DFT results

When BiSbSTe2 (P2/m) is calculated with HSE06+D3(BJ), the computed energy gap is 0.6 eV.
When cubic NbRhPb (F-43m, #216) (on the lattice of NbRhSn) is calculated with revM06, the computed min. direct gap is 3.071 eV.
We ran r2SCAN+SOC on hexagonal Mg4PtAgGe2 (P-6m2, #187) and found that its near-Fermi-level density of states (DOS, window half-width ≈ 0.2 eV) is 0.324 states/eV per atom.
When TiIrRhSn (I-4m2) is calculated with PBEsol+DMFT, the maximum dynamically screened moment of a d shell in the paramagnetic state is 0.094 μ_B, the largest instantaneous d-shell moment m_inst is 1.538 μ_B and the ratio of the quasiparticle effective mass to the band mass is 1.112.